gas-phase protolysis Rh(hfac)(CO)2 + CH3CH(CH3)OH → Rh(CH3CH(CH3)O)(CO)2 + Hhfac, Hhfac: hexafluoroacetylacetone (enol), hfac: hexafluoroacetylacetonate by ωB97X-D3(BJ) => length of the newly formed Rh–O bond in the first product 1.98 angstrom, Mayer bond index for the Rh-O bond formed in the first product 0.57, net atomic charge of Rh in the first product by Hirshfeld partitioning 0.20 e, length of the newly formed H–O bond in the second product 0.99 angstrom, Mayer bond order (MBO) of the newly formed H–O bond in the second product 0.88
gas-phase reaction of RhF6 with CH3CH(CH3)OH to form Rh(CH3CH(CH3)O)F5 by proton transfer and HF elimination by ωB97X-D3(BJ) (remark: spin-contaminated; a ground state's spin is unsure; a species has a lower, rearranged form) => length of the newly formed Rh–O bond in the first product 2.04 angstrom, Mayer bond index for the Rh-O bond formed in the first product 0.51, net atomic charge of Rh in the first product by Hirshfeld partitioning 0.88 e
transition state of the gas-phase ligand exchange Rh(C2H4)2(acac) + AlCl3 → Rh(C2H4)2Cl + Al(acac)Cl2, singlet path, step 1 of 2; acac: acetylacetonate by ωB97X-D3(BJ) => length of the Rh–O bond that is cleaved in the reaction 2.11 angstrom, Mayer bond order of the Rh–O bond broken in the reaction 0.32, length of the Al–Cl bond that is cleaved in the reaction 2.22 angstrom, Mayer bond order of the Al–Cl bond broken in the reaction 0.79, Rh-Cl bond distance (bond that forms during the reaction) 2.47 angstrom, Mayer bond order of the Rh–Cl bond formed in the reaction 0.45